Relaxed structures from a DFT study of the reaction Cr(CO)6 → Cr(CO)5* + CO (neutral ligand's displacement) on hydroxylated monoclinic HfO2(-111), with 2.3 terminal OH and 2.3 bridging OH per nm²

They can include metastable forms and reference structures, such as a clean host or a free molecule. Learned potentials proposed many of the starting structures, and made any amorphous part.

A slab (C6CrH12Hf36O84), relaxed in r2SCAN+rVV10 with the first 45 atoms held:
139
Lattice="11.8704 0 0 -4.9449 11.0328 0 0 0 30" pbc="T T F"
H 5.751 0.775 6.004
H 0.148 4.439 6
H 6.411 8.122 6.001
O 6.536 0.742 6.556
O 0.933 4.409 6.553
O 7.196 8.091 6.554
H 7.313 2.317 6.789
H 1.708 5.995 6.787
H -3.897 9.674 6.787
O 7.827 3.063 7.194
O 2.221 6.74 7.193
O -3.384 10.418 7.194
O 10.59 0.437 7.717
O 4.985 4.115 7.717
O -0.62 7.793 7.717
O 4.18 0.523 7.891
O -1.425 4.201 7.891
O 4.84 7.878 7.891
O 1.743 1.992 8.309
Hf 9.5 2.307 8.263
O 8.008 5.67 8.308
Hf 3.895 5.984 8.263
O 2.403 9.348 8.307
Hf -1.71 9.662 8.263
Hf 6.26 0.164 8.485
O 8.253 0.694 8.528
Hf 3.756 2.563 8.468
Hf 0.655 3.841 8.484
O 2.648 4.372 8.528
Hf -1.849 6.241 8.467
Hf 6.92 7.519 8.484
O -2.957 8.05 8.527
Hf 4.416 9.918 8.467
Hf 0.508 0.409 8.787
Hf 6.774 4.087 8.787
Hf 1.168 7.764 8.787
O 5.817 2.115 9.188
O 0.213 5.793 9.187
O 6.478 9.47 9.187
O -0.555 2.245 9.378
O 5.71 5.923 9.378
O 0.105 9.6 9.378
O 8.502 3.201 9.729
O 2.897 6.879 9.728
O -2.708 10.556 9.728
O 3.701 2.766 10.433
O -1.908 6.442 10.431
O 4.36 10.125 10.44
O 6.618 0.148 10.794
O 1.008 3.824 10.783
O 7.271 7.508 10.788
O 0.205 0.298 10.94
O 6.469 3.974 10.938
O 0.865 7.66 10.939
Hf 5.495 1.975 11.296
Hf -0.112 5.653 11.291
Hf 6.144 9.339 11.305
Hf -0.269 2.276 11.543
Hf 5.997 5.955 11.544
O 4.225 0.414 11.607
O -1.382 4.089 11.613
O 4.884 7.77 11.618
Hf 0.392 9.637 11.563
O 9.626 1.679 11.682
O 4.022 5.361 11.675
O -1.585 9.036 11.683
Hf 8.51 3.492 11.752
Hf 2.904 7.177 11.752
Hf -2.692 10.852 11.75
Hf 8.367 0.114 12.004
Hf 2.758 3.8 11.977
Hf -2.85 7.469 11.977
O 1.773 1.794 12.349
O 8.032 5.468 12.348
O 2.424 9.152 12.365
O 7.236 1.947 12.515
O 1.63 5.632 12.493
O -3.971 9.308 12.511
O 4.553 3.004 12.844
O -1.057 6.68 12.835
O 5.21 10.351 12.873
O -0.276 2.54 13.571
O 5.987 6.218 13.575
O 0.376 9.915 13.599
O 8.8 3.529 13.92
O 3.197 7.196 13.915
O -2.385 10.888 13.929
O 2.425 3.673 14.066
O -3.191 7.322 14.068
O 3.089 11.014 14.104
Hf 1.475 1.688 14.493
Hf 7.735 5.358 14.508
Hf 2.123 9.037 14.515
O -0.007 5.062 14.729
O 5.59 1.393 14.781
Hf 7.588 1.927 14.813
Hf 4.493 3.224 14.804
Hf 1.985 5.606 14.796
Hf -1.11 6.88 14.795
O 6.262 8.752 14.781
Hf -3.611 9.277 14.764
Hf 5.153 10.566 14.858
O 0.265 0.094 14.98
Hf -1.262 3.469 15.027
O 6.508 3.774 15.006
Hf 5.002 7.145 15.036
O 0.9 7.445 14.998
Hf -0.606 10.829 15.096
O 9.665 1.585 15.4
O 4.056 5.25 15.411
O -1.545 8.887 15.363
O 3.252 1.708 15.556
O -2.342 5.342 15.573
O 3.913 8.999 15.57
O 0.414 2.704 16.104
O 6.681 6.386 16.1
O 1.094 10.054 16.113
H 0.927 3.467 16.486
H 7.204 7.135 16.487
H 1.61 10.799 16.519
O 7.328 1.329 16.745
O 1.687 5.008 16.719
O -3.838 8.663 16.72
H -2.976 8.489 17.11
H 8.134 1.28 17.266
H 2.462 4.968 17.285
O 5.753 10.655 17.379
O -1.624 10.822 17.536
C 6.611 10.848 18.119
C -2.53 10.942 18.236
O 1.02 3.102 19.119
C 0.997 1.966 19.207
Cr 0.993 0.08 19.453
C -3.931 9.233 19.722
O 7.961 8.106 19.892
C 11.459 0.271 20.72
C 2.253 0.284 20.859
O 10.616 0.396 21.477
O 3.007 0.402 21.707

A slab (C6CrH12Hf36O84), relaxed in r2SCAN+rVV10 with the first 45 atoms held:
139
Lattice="11.8704 0 0 -4.9449 11.0328 0 0 0 30" pbc="T T F"
H 5.751 0.775 6.004
H 0.148 4.439 6
H 6.411 8.122 6.001
O 6.536 0.742 6.556
O 0.933 4.409 6.553
O 7.196 8.091 6.554
H 7.313 2.317 6.789
H 1.708 5.995 6.787
H -3.897 9.674 6.787
O 7.827 3.063 7.194
O 2.221 6.74 7.193
O -3.384 10.418 7.194
O 10.59 0.437 7.717
O 4.985 4.115 7.717
O -0.62 7.793 7.717
O 4.18 0.523 7.891
O -1.425 4.201 7.891
O 4.84 7.878 7.891
O 1.743 1.992 8.309
Hf 9.5 2.307 8.263
O 8.008 5.67 8.308
Hf 3.895 5.984 8.263
O 2.403 9.348 8.307
Hf -1.71 9.662 8.263
Hf 6.26 0.164 8.485
O 8.253 0.694 8.528
Hf 3.756 2.563 8.468
Hf 0.655 3.841 8.484
O 2.648 4.372 8.528
Hf -1.849 6.241 8.467
Hf 6.92 7.519 8.484
O -2.957 8.05 8.527
Hf 4.416 9.918 8.467
Hf 0.508 0.409 8.787
Hf 6.774 4.087 8.787
Hf 1.168 7.764 8.787
O 5.817 2.115 9.188
O 0.213 5.793 9.187
O 6.478 9.47 9.187
O -0.555 2.245 9.378
O 5.71 5.923 9.378
O 0.105 9.6 9.378
O 8.502 3.201 9.729
O 2.897 6.879 9.728
O -2.708 10.556 9.728
O 3.7 2.766 10.433
O -1.905 6.448 10.434
O 4.359 10.124 10.436
O 6.617 0.147 10.79
O 1.009 3.827 10.786
O 7.272 7.507 10.789
O 0.203 0.297 10.939
O 6.471 3.979 10.941
O 0.866 7.655 10.938
Hf 5.494 1.975 11.294
Hf -0.114 5.656 11.295
Hf 6.148 9.335 11.302
Hf -0.268 2.276 11.543
Hf 0.393 9.632 11.547
O 4.225 0.411 11.613
O -1.382 4.093 11.61
Hf 5.996 5.959 11.557
O 4.882 7.768 11.612
O 9.627 1.682 11.684
Hf 8.51 3.499 11.75
O 4.022 5.358 11.684
O -1.585 9.036 11.677
Hf 2.909 7.173 11.752
Hf -2.699 10.847 11.752
Hf 8.368 0.116 11.993
Hf 2.756 3.794 11.982
Hf -2.852 7.475 11.986
O 1.772 1.79 12.349
O 8.032 5.479 12.352
O 2.429 9.146 12.359
O 7.238 1.952 12.506
O 1.632 5.631 12.504
O -3.977 9.305 12.514
O 4.549 2.998 12.841
O -1.056 6.683 12.848
O 5.207 10.346 12.861
O -0.269 2.553 13.568
O 5.989 6.236 13.592
O 0.377 9.889 13.58
O 8.803 3.54 13.911
O 3.206 7.202 13.933
O -2.395 10.876 13.919
O 2.417 3.65 14.074
O -3.178 7.343 14.087
O 3.083 11.018 14.087
Hf 1.475 1.683 14.501
Hf 7.736 5.364 14.506
Hf 2.13 9.036 14.509
O -0.003 5.076 14.747
O 5.6 1.385 14.753
Hf 7.591 1.935 14.792
Hf 4.494 3.204 14.802
Hf 1.992 5.6 14.793
Hf -1.106 6.892 14.81
O 6.249 8.749 14.806
Hf -3.624 9.285 14.806
Hf 5.15 10.58 14.839
O 0.248 0.1 14.954
Hf -1.258 3.477 15.024
O 6.509 3.773 14.997
O 0.906 7.45 15.006
Hf -0.598 10.82 15.042
Hf 4.996 7.139 15.082
O 9.659 1.597 15.375
O 4.066 5.21 15.361
O -1.553 8.923 15.422
O 3.261 1.66 15.576
O -2.337 5.346 15.571
O 3.903 9.031 15.572
O 0.414 2.71 16.097
O 6.721 6.378 16.103
O 1.081 10.065 16.109
H 0.934 3.455 16.495
H 7.234 7.129 16.495
H 1.599 10.816 16.5
O 7.334 1.336 16.732
O 1.727 5.019 16.73
O -3.894 8.727 16.765
H 8.15 1.317 17.238
H 2.54 4.963 17.239
H -3.066 8.659 17.249
O 5.601 10.731 17.335
O 4.288 7.012 17.569
C 5.372 10.105 18.27
C 4.511 7.749 18.425
O 2.055 10.072 19.52
C 3.121 9.681 19.602
Cr 4.904 9.025 19.718
C 6.691 8.374 19.828
O 7.757 7.982 19.904
C 5.336 10.415 20.957
C 4.378 7.846 21.122
O 10.54 0.223 21.68
O 4.055 7.127 21.946

A slab (C6CrH12Hf36O84), relaxed in r2SCAN+rVV10 with the first 45 atoms held:
139
Lattice="11.8704 0 0 -4.9449 11.0328 0 0 0 30" pbc="T T F"
H 5.751 0.775 6.004
H 0.148 4.439 6
H 6.411 8.122 6.001
O 6.536 0.742 6.556
O 0.933 4.409 6.553
O 7.196 8.091 6.554
H 7.313 2.317 6.789
H 1.708 5.995 6.787
H -3.897 9.674 6.787
O 7.827 3.063 7.194
O 2.221 6.74 7.193
O -3.384 10.418 7.194
O 10.59 0.437 7.717
O 4.985 4.115 7.717
O -0.62 7.793 7.717
O 4.18 0.523 7.891
O -1.425 4.201 7.891
O 4.84 7.878 7.891
O 1.743 1.992 8.309
Hf 9.5 2.307 8.263
O 8.008 5.67 8.308
Hf 3.895 5.984 8.263
O 2.403 9.348 8.307
Hf -1.71 9.662 8.263
Hf 6.26 0.164 8.485
O 8.253 0.694 8.528
Hf 3.756 2.563 8.468
Hf 0.655 3.841 8.484
O 2.648 4.372 8.528
Hf -1.849 6.241 8.467
Hf 6.92 7.519 8.484
O -2.957 8.05 8.527
Hf 4.416 9.918 8.467
Hf 0.508 0.409 8.787
Hf 6.774 4.087 8.787
Hf 1.168 7.764 8.787
O 5.817 2.115 9.188
O 0.213 5.793 9.187
O 6.478 9.47 9.187
O -0.555 2.245 9.378
O 5.71 5.923 9.378
O 0.105 9.6 9.378
O 8.502 3.201 9.729
O 2.897 6.879 9.728
O -2.708 10.556 9.728
O 3.699 2.77 10.436
O -1.903 6.447 10.434
O 4.359 10.126 10.434
O 6.614 0.149 10.788
O 1.013 3.826 10.79
O 7.273 7.506 10.786
O 0.205 0.299 10.939
O 6.469 3.98 10.941
O 0.866 7.653 10.939
Hf 5.489 1.98 11.301
Hf -0.111 5.653 11.296
Hf 6.149 9.333 11.295
Hf -0.267 2.279 11.546
Hf 0.393 9.633 11.542
O 4.224 0.411 11.613
O -1.381 4.092 11.607
Hf 5.997 5.959 11.557
O 4.882 7.769 11.608
O 9.626 1.683 11.682
O 4.023 5.355 11.687
O -1.584 9.035 11.677
Hf 8.51 3.497 11.75
Hf 2.909 7.168 11.751
Hf -2.7 10.848 11.751
Hf 8.359 0.124 11.988
Hf 2.761 3.789 11.996
Hf -2.849 7.475 11.983
O 8.035 5.477 12.349
O 1.772 1.789 12.357
O 2.432 9.146 12.351
O 7.234 1.956 12.504
O 1.634 5.627 12.511
O -3.979 9.304 12.508
O -1.052 6.679 12.847
O 5.206 10.355 12.848
O 4.546 2.985 12.862
O -0.266 2.558 13.572
O 5.988 6.241 13.588
O 0.384 9.899 13.575
O 8.814 3.537 13.916
O 3.21 7.202 13.927
O -2.403 10.864 13.913
O 2.428 3.656 14.096
O -3.169 7.343 14.081
O 3.067 11.023 14.084
Hf 1.468 1.675 14.508
Hf 7.741 5.363 14.496
Hf 2.139 9.033 14.493
O 5.603 1.392 14.806
Hf 7.614 1.939 14.81
Hf 4.492 3.205 14.838
O -0.001 5.073 14.757
Hf 1.993 5.605 14.801
Hf -1.104 6.887 14.81
O 6.262 8.746 14.782
Hf -3.618 9.277 14.809
Hf 5.152 10.577 14.809
O 0.251 0.09 15.005
Hf -1.256 3.47 15.04
O 6.511 3.781 14.965
O 0.909 7.451 14.998
Hf -0.604 10.819 15.03
Hf 5.001 7.158 15.075
O 9.684 1.558 15.342
O 4.064 5.244 15.404
O -1.538 8.926 15.423
O 3.914 9.046 15.54
O 3.246 1.635 15.563
O -2.335 5.344 15.567
O 0.42 2.708 16.102
O 6.725 6.37 16.096
O 1.09 10.054 16.11
H 0.936 3.454 16.502
H 7.244 7.134 16.472
H 1.656 10.742 16.511
O 1.717 5.021 16.742
O 7.99 8.652 16.743
O 7.458 1.55 16.788
H 6.613 1.749 17.196
H 2.532 4.963 17.247
H -3.064 8.597 17.247
O 4.91 3.185 17.389
O 4.49 7.252 17.637
C 5.142 3.937 18.231
C 4.874 6.483 18.402
O 8.343 5.536 18.634
C 7.264 5.403 18.965
Cr 5.47 5.169 19.585
C 3.706 4.934 20.247
O 2.646 4.786 20.638
C 6.08 3.771 20.733
C 5.794 6.481 20.936
O 6.438 2.927 21.409
O 5.982 7.269 21.736

A slab (C6CrH12Hf36O84), relaxed in r2SCAN+rVV10 with the first 45 atoms held:
139
Lattice="11.8704 0 0 -4.9449 11.0328 0 0 0 30" pbc="T T F"
H 5.751 0.775 6.004
H 0.148 4.439 6
H 6.411 8.122 6.001
O 6.536 0.742 6.556
O 0.933 4.409 6.553
O 7.196 8.091 6.554
H 7.313 2.317 6.789
H 1.708 5.995 6.787
H -3.897 9.674 6.787
O 7.827 3.063 7.194
O 2.221 6.74 7.193
O -3.384 10.418 7.194
O 10.59 0.437 7.717
O 4.985 4.115 7.717
O -0.62 7.793 7.717
O 4.18 0.523 7.891
O -1.425 4.201 7.891
O 4.84 7.878 7.891
O 1.743 1.992 8.309
Hf 9.5 2.307 8.263
O 8.008 5.67 8.308
Hf 3.895 5.984 8.263
O 2.403 9.348 8.307
Hf -1.71 9.662 8.263
Hf 6.26 0.164 8.485
O 8.253 0.694 8.528
Hf 3.756 2.563 8.468
Hf 0.655 3.841 8.484
O 2.648 4.372 8.528
Hf -1.849 6.241 8.467
Hf 6.92 7.519 8.484
O -2.957 8.05 8.527
Hf 4.416 9.918 8.467
Hf 0.508 0.409 8.787
Hf 6.774 4.087 8.787
Hf 1.168 7.764 8.787
O 5.817 2.116 9.188
O 0.213 5.793 9.187
O 6.478 9.47 9.187
O -0.556 2.245 9.378
O 5.71 5.923 9.378
O 0.104 9.6 9.378
O 8.502 3.201 9.728
O 2.897 6.879 9.728
O -2.708 10.556 9.728
O 3.698 2.77 10.437
O -1.904 6.443 10.434
O 4.358 10.121 10.433
O 6.611 0.148 10.787
O 1.013 3.826 10.792
O 7.273 7.503 10.786
O 0.205 0.299 10.938
O 6.469 3.98 10.941
O 0.867 7.653 10.94
Hf 5.486 1.982 11.302
Hf -0.11 5.653 11.296
Hf 6.151 9.331 11.293
Hf -0.266 2.278 11.544
Hf 0.392 9.632 11.544
O 4.223 0.412 11.615
O -1.379 4.091 11.615
Hf 5.995 5.957 11.558
O 4.883 7.769 11.611
O 9.626 1.682 11.674
Hf 8.511 3.495 11.749
O 4.022 5.358 11.687
O -1.585 9.035 11.674
Hf 2.909 7.172 11.753
Hf -2.7 10.847 11.751
Hf 8.36 0.122 11.981
Hf 2.763 3.791 11.999
Hf -2.849 7.474 11.982
O 1.77 1.79 12.358
O 8.035 5.474 12.35
O 2.43 9.148 12.356
O 7.235 1.954 12.5
O 1.635 5.629 12.513
O -3.98 9.302 12.507
O -1.051 6.682 12.847
O 5.212 10.36 12.845
O 4.547 2.993 12.862
O -0.281 2.535 13.575
O 5.986 6.238 13.59
O 0.38 9.895 13.575
O 8.813 3.52 13.914
O 3.209 7.209 13.933
O -2.412 10.861 13.913
O 2.424 3.652 14.098
O -3.172 7.34 14.08
O 3.081 11.029 14.073
Hf 1.466 1.671 14.507
Hf 7.739 5.359 14.493
Hf 2.131 9.043 14.506
O 5.599 1.391 14.77
Hf 7.59 1.933 14.8
Hf 4.488 3.201 14.845
O -0.001 5.071 14.751
Hf 1.994 5.606 14.8
Hf -1.105 6.887 14.809
O 6.256 8.748 14.776
Hf -3.62 9.275 14.805
Hf 5.154 10.577 14.804
O 0.246 0.089 15.013
Hf -1.256 3.47 15.035
O 6.514 3.777 14.976
O 0.907 7.452 15.003
Hf -0.605 10.819 15.036
Hf 4.999 7.158 15.078
O 9.667 1.57 15.409
O 4.062 5.243 15.398
O -1.545 8.922 15.418
O 3.916 9.056 15.548
O 3.244 1.628 15.557
O -2.336 5.338 15.562
O 0.418 2.709 16.101
O 6.733 6.37 16.089
O 1.08 10.071 16.103
H 0.936 3.457 16.497
H 7.249 7.135 16.469
H 1.594 10.818 16.501
O 1.714 5.021 16.741
O 7.986 8.655 16.741
O 7.339 1.376 16.75
H 8.171 1.292 17.225
H -3.065 8.603 17.241
O 4.895 3.146 17.33
H 2.523 4.964 17.254
O 4.519 7.204 17.633
C 5.153 3.871 18.182
C 4.911 6.422 18.384
O 8.378 5.409 18.578
C 7.296 5.302 18.914
Cr 5.507 5.094 19.55
C 3.749 4.87 20.227
O 2.692 4.732 20.633
C 6.115 3.68 20.68
C 5.86 6.392 20.903
O 6.472 2.823 21.34
O 6.067 7.178 21.701

A slab (C5CrH12Hf36O83), relaxed in r2SCAN+rVV10 with the first 45 atoms held:
137
Lattice="11.8704 0 0 -4.9449 11.0328 0 0 0 30" pbc="T T F"
H 5.751 0.775 6.004
H 0.148 4.439 6
H 6.411 8.122 6.001
O 6.536 0.742 6.556
O 0.933 4.409 6.553
O 7.196 8.091 6.554
H 7.313 2.317 6.789
H 1.708 5.995 6.787
H -3.897 9.674 6.787
O 7.827 3.063 7.194
O 2.221 6.74 7.193
O -3.384 10.418 7.194
O 10.59 0.437 7.717
O 4.985 4.115 7.717
O -0.62 7.793 7.717
O 4.18 0.523 7.891
O -1.425 4.201 7.891
O 4.84 7.878 7.891
O 1.743 1.992 8.309
Hf 9.5 2.307 8.263
O 8.008 5.67 8.308
Hf 3.895 5.984 8.263
O 2.403 9.348 8.307
Hf -1.71 9.662 8.263
Hf 6.26 0.164 8.485
O 8.253 0.694 8.528
Hf 3.756 2.563 8.468
Hf 0.655 3.841 8.484
O 2.648 4.372 8.528
Hf -1.849 6.241 8.467
Hf 6.92 7.519 8.484
O -2.957 8.05 8.527
Hf 4.416 9.918 8.467
Hf 0.508 0.409 8.787
Hf 6.774 4.087 8.787
Hf 1.168 7.764 8.787
O 5.817 2.115 9.188
O 0.213 5.793 9.187
O 6.478 9.47 9.187
O -0.555 2.245 9.378
O 5.71 5.923 9.378
O 0.105 9.6 9.378
O 8.502 3.201 9.729
O 2.897 6.879 9.728
O -2.708 10.556 9.728
O 3.699 2.774 10.439
O -1.904 6.44 10.431
O 4.357 10.119 10.433
O 6.611 0.15 10.79
O 1.014 3.826 10.794
O 7.272 7.502 10.784
O 0.205 0.305 10.94
O 6.47 3.978 10.941
O 0.865 7.652 10.937
Hf 5.484 1.985 11.308
Hf -0.107 5.651 11.294
Hf 6.149 9.332 11.292
Hf 5.996 5.955 11.548
Hf 0.392 9.633 11.544
O 4.223 0.414 11.614
Hf -0.267 2.284 11.564
O -1.38 4.091 11.607
O 4.884 7.766 11.616
O 9.628 1.678 11.682
Hf 8.519 3.488 11.747
O 4.025 5.36 11.689
O -1.587 9.04 11.67
Hf -2.701 10.858 11.75
Hf 2.903 7.171 11.75
Hf 8.359 0.114 11.982
Hf 2.765 3.793 12.007
Hf -2.844 7.479 11.969
O 8.04 5.467 12.344
O 1.763 1.8 12.366
O 2.426 9.144 12.351
O 7.243 1.952 12.505
O 1.634 5.627 12.515
O -3.979 9.31 12.495
O -1.047 6.686 12.836
O 5.206 10.35 12.844
O 4.544 2.994 12.869
O -0.285 2.566 13.599
O 6.008 6.236 13.587
O 0.374 9.886 13.574
O 8.825 3.535 13.931
O 3.204 7.208 13.921
O -2.412 10.869 13.902
O 2.436 3.662 14.112
O -3.183 7.349 14.054
O 3.069 11.001 14.071
Hf 1.455 1.678 14.513
Hf 7.761 5.353 14.467
Hf 2.125 9.044 14.511
O 5.594 1.394 14.752
Hf 7.596 1.92 14.783
O -0.008 5.07 14.775
Hf 1.982 5.603 14.825
Hf -1.101 6.909 14.794
O 6.26 8.726 14.752
Hf -3.62 9.284 14.769
Hf 5.15 10.56 14.806
Hf 4.484 3.195 14.866
O 6.52 3.783 14.947
O 0.239 0.083 14.993
Hf 4.98 7.148 15.024
O 0.911 7.452 15.007
Hf -0.607 10.824 15.038
Hf -1.265 3.471 15.102
O 9.669 1.532 15.348
O 4.075 5.279 15.411
O -1.559 8.93 15.404
O -2.336 5.401 15.526
O 3.242 1.623 15.553
O 3.92 9.016 15.573
O 0.427 2.696 16.114
O 1.075 10.072 16.093
O 6.741 6.39 16.18
H 7.247 7.234 16.432
H 0.945 3.435 16.53
H 1.59 10.82 16.498
O 7.325 1.33 16.711
O 1.721 4.995 16.744
O 7.954 8.651 16.7
H 8.122 1.282 17.247
H -3.124 8.632 17.244
O 4.923 3.218 17.309
H 2.495 4.961 17.312
O 9.261 3.526 17.501
C 5.699 4.032 17.607
C 8.347 4.221 17.682
Cr 6.912 5.32 18.138
C 5.474 6.45 18.692
C 8.217 6.567 18.764
O 4.593 7.096 19.026
O -2.837 7.223 19.224
C 6.94 4.542 19.802
O 6.953 4.046 20.839

A slab (C5CrH12Hf36O83), relaxed in r2SCAN+rVV10 with the first 45 atoms held:
137
Lattice="11.8704 0 0 -4.9449 11.0328 0 0 0 30" pbc="T T F"
H 5.751 0.775 6.004
H 0.148 4.439 6
H 6.411 8.122 6.001
O 6.536 0.742 6.556
O 0.933 4.409 6.553
O 7.196 8.091 6.554
H 7.313 2.317 6.789
H 1.708 5.995 6.787
H -3.897 9.674 6.787
O 7.827 3.063 7.194
O 2.221 6.74 7.193
O -3.384 10.418 7.194
O 10.59 0.437 7.717
O 4.985 4.115 7.717
O -0.62 7.793 7.717
O 4.18 0.523 7.891
O -1.425 4.201 7.891
O 4.84 7.878 7.891
O 1.743 1.992 8.309
Hf 9.5 2.307 8.263
O 8.008 5.67 8.308
Hf 3.895 5.984 8.263
O 2.403 9.348 8.307
Hf -1.71 9.662 8.263
Hf 6.26 0.164 8.485
O 8.253 0.694 8.528
Hf 3.756 2.563 8.468
Hf 0.655 3.841 8.484
O 2.648 4.372 8.528
Hf -1.849 6.241 8.467
Hf 6.92 7.519 8.484
O -2.957 8.05 8.527
Hf 4.416 9.918 8.467
Hf 0.508 0.409 8.787
Hf 6.774 4.087 8.787
Hf 1.168 7.764 8.787
O 5.817 2.115 9.188
O 0.213 5.793 9.187
O 6.478 9.47 9.187
O -0.555 2.245 9.378
O 5.71 5.923 9.378
O 0.105 9.6 9.378
O 8.502 3.201 9.729
O 2.897 6.879 9.728
O -2.708 10.556 9.728
O 3.698 2.78 10.44
O -1.903 6.439 10.43
O 4.358 10.122 10.432
O 6.612 0.152 10.79
O 1.016 3.825 10.796
O 7.272 7.501 10.782
O 0.207 0.307 10.941
O 6.469 3.978 10.941
O 0.865 7.652 10.937
Hf 5.482 1.987 11.308
Hf -0.103 5.649 11.291
Hf 6.149 9.332 11.292
Hf 5.996 5.956 11.548
Hf 0.394 9.634 11.544
O 4.222 0.414 11.607
Hf -0.266 2.286 11.567
O -1.379 4.089 11.604
O 4.882 7.766 11.609
O 9.631 1.678 11.687
Hf 8.52 3.488 11.746
O 4.025 5.36 11.697
O -1.585 9.038 11.673
Hf -2.7 10.857 11.747
Hf 2.902 7.17 11.752
Hf 8.359 0.115 11.98
Hf 2.762 3.796 12.017
Hf -2.845 7.478 11.965
O 8.043 5.465 12.341
O 2.428 9.146 12.348
O 1.765 1.8 12.367
O 7.244 1.954 12.504
O 1.631 5.628 12.518
O -3.978 9.311 12.492
O -1.049 6.673 12.834
O 5.207 10.348 12.842
O 4.535 2.987 12.87
O -0.276 2.578 13.608
O 6.024 6.257 13.581
O 0.378 9.894 13.572
O 8.836 3.537 13.932
O 3.206 7.218 13.926
O -2.406 10.868 13.899
O -3.18 7.354 14.048
O 2.422 3.659 14.133
O 3.073 11.002 14.069
Hf 1.467 1.67 14.505
Hf 7.761 5.356 14.464
Hf 2.131 9.049 14.51
O 5.603 1.39 14.757
Hf 7.6 1.919 14.782
O 0.002 5.076 14.839
Hf 2.004 5.616 14.846
Hf -1.1 6.917 14.784
O 6.264 8.725 14.752
Hf -3.618 9.284 14.767
Hf 5.153 10.559 14.805
Hf 4.487 3.196 14.866
O 6.529 3.781 14.934
O 0.243 0.084 14.988
Hf 4.985 7.146 15.026
O 0.906 7.462 14.984
Hf -0.601 10.826 15.04
Hf -1.268 3.476 15.107
O 9.678 1.529 15.344
O 4.108 5.252 15.337
O -1.557 8.929 15.405
O -2.337 5.412 15.519
O 3.244 1.616 15.557
O 3.925 9.02 15.574
O 0.437 2.678 16.133
O 1.077 10.069 16.097
O 6.741 6.389 16.181
H 7.245 7.233 16.433
H 1.594 10.817 16.5
H 0.989 3.338 16.589
O 7.336 1.327 16.71
O 7.955 8.652 16.698
O 1.904 5.29 16.819
H 8.135 1.277 17.242
H -3.121 8.633 17.24
O 4.94 3.227 17.304
O 9.307 3.512 17.442
H 1.159 5.562 17.359
C 5.714 4.036 17.606
C 8.378 4.192 17.633
Cr 6.976 5.299 18.122
C 8.351 6.493 18.669
C 5.606 6.481 18.775
O -2.635 7.11 19.055
O 4.797 7.166 19.194
C 7.04 4.508 19.778
O 7.086 4.004 20.81

A slab (C5CrH12Hf36O83), relaxed in r2SCAN+rVV10 with the first 45 atoms held:
137
Lattice="11.8704 0 0 -4.9449 11.0328 0 0 0 30" pbc="T T F"
H 5.751 0.775 6.004
H 0.148 4.439 6
H 6.411 8.122 6.001
O 6.536 0.742 6.556
O 0.933 4.409 6.553
O 7.196 8.091 6.554
H 7.313 2.317 6.789
H 1.708 5.995 6.787
H -3.897 9.674 6.787
O 7.827 3.063 7.194
O 2.221 6.74 7.193
O -3.384 10.418 7.194
O 10.59 0.437 7.717
O 4.985 4.115 7.717
O -0.62 7.793 7.717
O 4.18 0.523 7.891
O -1.425 4.201 7.891
O 4.84 7.878 7.891
O 1.743 1.992 8.309
Hf 9.5 2.307 8.263
O 8.008 5.67 8.308
Hf 3.895 5.984 8.263
O 2.403 9.348 8.307
Hf -1.71 9.662 8.263
Hf 6.26 0.164 8.485
O 8.253 0.694 8.528
Hf 3.756 2.563 8.468
Hf 0.655 3.841 8.484
O 2.648 4.372 8.528
Hf -1.849 6.241 8.467
Hf 6.92 7.519 8.484
O -2.957 8.05 8.527
Hf 4.416 9.918 8.467
Hf 0.508 0.409 8.787
Hf 6.774 4.087 8.787
Hf 1.168 7.764 8.787
O 5.817 2.115 9.188
O 0.213 5.793 9.187
O 6.478 9.47 9.187
O -0.555 2.245 9.378
O 5.71 5.923 9.378
O 0.105 9.6 9.378
O 8.502 3.201 9.729
O 2.897 6.879 9.728
O -2.708 10.556 9.728
O 3.7 2.767 10.433
O -1.905 6.447 10.432
O 4.363 10.127 10.44
O 6.617 0.144 10.794
O 1.011 3.824 10.783
O 7.271 7.52 10.792
O 0.207 0.295 10.944
O 6.468 3.979 10.941
O 0.864 7.655 10.937
Hf 5.494 1.978 11.295
Hf -0.11 5.653 11.292
Hf 6.142 9.338 11.306
Hf -0.265 2.277 11.545
Hf 0.392 9.632 11.545
O 4.223 0.413 11.61
O -1.379 4.091 11.607
Hf 5.993 5.964 11.561
O 4.879 7.769 11.604
O 9.632 1.677 11.686
Hf 8.512 3.496 11.744
O 4.024 5.357 11.685
O -1.594 9.039 11.674
Hf 2.908 7.169 11.756
Hf -2.697 10.853 11.751
Hf 8.37 0.113 12
Hf 2.756 3.795 11.984
Hf -2.851 7.474 11.979
O 8.032 5.482 12.331
O 1.777 1.792 12.353
O 2.426 9.143 12.36
O 7.241 1.952 12.499
O 1.633 5.627 12.498
O -3.986 9.308 12.543
O 4.547 3 12.842
O -1.056 6.684 12.838
O 5.211 10.33 12.885
O -0.259 2.553 13.567
O 5.991 6.26 13.596
O 0.361 9.884 13.575
O 8.808 3.547 13.895
O 3.212 7.184 13.934
O -2.404 10.876 13.919
O 2.427 3.657 14.082
O -3.174 7.344 14.081
O 3.071 11.018 14.085
Hf 1.472 1.686 14.511
Hf 7.746 5.354 14.474
Hf 2.124 9.032 14.504
O 5.592 1.388 14.736
O 0.001 5.075 14.722
Hf 7.591 1.938 14.786
Hf 4.494 3.208 14.806
Hf 1.994 5.6 14.806
Hf -1.099 6.883 14.798
Hf -3.625 9.291 14.774
O 6.274 8.757 14.924
Hf 5.131 10.589 14.869
O 0.253 0.097 15.004
Hf -1.258 3.481 15.02
O 6.506 3.77 14.964
O 0.902 7.448 15.001
Hf -0.594 10.83 15.04
Hf 4.989 7.133 15.12
O 9.659 1.608 15.325
O 4.072 5.222 15.401
O -1.567 8.922 15.428
O 3.896 9.02 15.528
O 3.26 1.659 15.575
O -2.328 5.345 15.557
O 0.411 2.716 16.096
O 6.774 6.319 16.071
O 1.074 10.071 16.096
H 0.926 3.458 16.508
H 7.315 7.015 16.491
H 1.597 10.82 16.491
O 7.329 1.332 16.707
O 1.701 5.025 16.729
O -3.731 8.704 16.836
H -2.798 8.624 17.073
H 8.114 1.264 17.258
H 2.471 5.017 17.304
O 5.209 10.894 17.378
O 4.673 7.273 17.609
C 5.953 10.175 17.91
C 5.606 7.819 18.053
Cr 6.987 8.868 18.659
C -3.577 10.173 19.213
C 7.936 7.336 19.344
O -2.862 10.998 19.54
O 8.436 6.407 19.777
C 6.131 9.058 20.282
O 5.59 9.182 21.288
